Compound; Space group; Theory; Remark; Energy of mixing ΔE_mix (reference states: MnRu₂Sb and MnRu₂As, both in space group Fm3̄m) [meV atom⁻¹]
Mn2Ru4SbAs; P4/mmm; RPA@PBEsol; doubtful: it includes the strain energy of another functional's geometry; 31.41